Computed values

## TcCl3 in R-3m
r2SCAN+rVV10 results
maximum atomic magnetic moment μ<sub>max</sub>: 0.87 Bohr magnetons
saturation magnetization: 0.00 T
magnetic energy difference ΔE = E<sub>other</sub> − E<sub>FM</sub> (lowest-energy other order): -25 meV per magnetic atom

## V2MoRuP4 in Pc
r2SCAN meta-GGA results
density ρ: 6.43 g/cm^3
cohesive energy (E<sub>coh</sub>): 5.10 eV atom⁻¹
density of states at the Fermi energy: 0.391 per eV per atom

## tetragonal LiGd<sub>5</sub>Tl<sub>2</sub>N<sub>2</sub> in P4/mmm, no. 123
r2SCAN meta-GGA results
magnetization M: 0.00 Bohr magnetons per atom

## cubic Tl<sub>4</sub>CdCl<sub>6</sub> in Im-3m, no. 229
HSEsol results
volume: 33.0 A^3/atom